Calculated properties

SbNO in Cc
functional: DFT (PBEsol)
volume: 20.2 Å³/atom

Mg2ScPd3 in P4/mmm, #123
functional: DFT (PBEsol)
volume: 16.2 Å³/atom